Calculated properties

Q: What does DFT-PBE give for orthorhombic Zn2BeSe3 in Immm, #71 (remark: doubtful: it includes the strain energy of another functional's geometry)?
A: The E_f is -0.31 eV/atom.

Q: What does DFT-PBEsol give for rhombohedral InSc2YN4 in R-3m, #166?
A: The harmonic mean of the directional hole effective masses is 0.405 m_0.

Task: estimate the DFT (LDA) result for rhombohedral SnMg2GeO6 in R3, #146.
Answer: calculated min. direct gap 2.357 eV

Task: estimate the PBEsol+SOC result for tetragonal Al3Mo in P4/mmm, #123 (on the lattice of CoAl3).
Answer: electronic density of states near the Fermi level (within about 0.2 eV) 0.527 states/eV per atom and mean magnitude of the group velocity on the Fermi surface 5.344 10⁵ m/s